Computed values

tetragonal TaPd in P4/nmm, +1.6% strain along [100], no Poisson relaxation by MS-B86bl → average DOS within approximately ±0.2 eV of the Fermi level 0.516 states/eV per atom, ⟨vF⟩ 4.672 10⁵ m/s, E_strain 3.519 meV/atom, uniaxial normal stress (compression negative) 4.343 GPa
tetragonal Ta₃W₂Nb in P4/mmm by HSE → average DOS within approximately ±0.2 eV of the Fermi level 0.827 states/eV per atom